Computed values

Cd₆Ag₈Pt₃Ba₂ (space group No. 166), (101̄1) surface plane by RPBE (remark: on (10−11), C next to Pt, O to Ba and Cd) -> dissociative adsorption barrier of gas-phase CO₂ (RPBE) 0.63 eV, CO₂ dissociation TS energy (RPBE) 0.63 eV
Au₃Cu₆Pt₃Y (space group No. 44), (001) surface plane by RPBE (remark: on the YPt2Au2 side of (001), C next to Pt, O to Pt and Y) -> dissociative adsorption barrier of gas-phase CO₂ (RPBE) 0.66 eV, dissociation barrier of adsorbed CO₂ (RPBE) 1.13 eV, CO₂ dissociation TS energy (RPBE) 0.66 eV, E_ads(dissociated CO₂, adjacent fragments, RPBE) 0.19 eV
Ni₁₅YSb₄ (space group No. 83), (131) surface plane by RPBE (remark: on (131), with the saddle 0.09 eV below the gas) -> dissociative adsorption barrier of gas-phase CO₂ (RPBE) 0.00 eV
Pd4PtIn2Al (space group Pbam), (201) surface by RPBE (remark: on (201), C next to Pd, O to Al and Pd) -> dissociative adsorption barrier of gas-phase CO₂ (RPBE) 1.12 eV, CO₂ dissociation TS energy (RPBE) 1.12 eV
Sn₂CuPd₆ (space group No. 136), (301) surface plane by RPBE (remark: on (301), nearest to Cu and Pd) -> dissociative adsorption barrier of gas-phase CO₂ (RPBE) 1.82 eV, E_ads(dissociated CO₂, adjacent fragments, RPBE) 0.89 eV, CO₂ dissociation TS energy (RPBE) 1.82 eV
Ti₄GaSe₄S₄ (space group No. 216), (100) surface plane by RPBE (remark: on (100), nearest to Ti) -> dissociative adsorption barrier of gas-phase CO₂ (RPBE) 1.32 eV, E_ads(dissociated CO₂, adjacent fragments, RPBE) 0.52 eV, CO₂ dissociation TS energy (RPBE) 1.32 eV
CrAlFeO₄ (space group No. 91), (001) surface plane by RPBE (remark: on (001), C next to Cr, O to Fe) -> dissociative adsorption barrier of gas-phase CO₂ (RPBE) 1.1 eV, dissociation barrier of adsorbed CO₂ (RPBE) 1.18 eV, CO₂ dissociation TS energy (RPBE) 1.10 eV, E_ads(dissociated CO₂, adjacent fragments, RPBE) 0.98 eV